DFT results

HSE12s predicts that tetragonal Mg5RhZn (P4/mmm, tetragonal) (remark: without LO-TO splitting) has a highest phonon wavenumber at q = 0 (without LO–TO splitting) of 290 cm^-1.

LDA gives tetragonal CsLi2Br3 (P-4m2, tetragonal) (remark: without LO-TO splitting) a highest phonon wavenumber at q = 0 (without LO–TO splitting) of 383 cm^-1.

PBEsol gives trigonal MnTaNb (P3m1, trigonal) (remark: without LO-TO splitting) a highest phonon wavenumber at q = 0 (without LO–TO splitting) of 234 cm^-1.

HSE06 predicts that rhombohedral MgGeN2 (R-3m, rhombohedral) (remark: without LO-TO splitting) has a highest phonon wavenumber at q = 0 (without LO–TO splitting) of 716 cm^-1.

MACE-MPA-0 (machine-learned potential) predicts that tetragonal HfZrSiO6 (I4mm, tetragonal) (remark: without LO-TO splitting) has a highest phonon wavenumber at q = 0 (without LO–TO splitting) of 725 cm^-1.

MACE-MPA-0 (machine-learned potential) predicts that trigonal Ba3Mn2FeO9 (P3m1, trigonal) (remark: doubtful; without LO-TO splitting) has a highest phonon wavenumber at q = 0 (without LO–TO splitting) of 404 cm^-1.

rVV10 gives Hf4SnS8Te2 (P3m1) (remark: without LO-TO splitting) a highest phonon wavenumber at q = 0 (without LO–TO splitting) of 312 cm^-1.

PET-OMat-S (machine-learned potential) gives tetragonal PrAuAl3 (I4mm, tetragonal) (remark: without LO-TO splitting) a highest phonon wavenumber at q = 0 (without LO–TO splitting) of 341 cm^-1.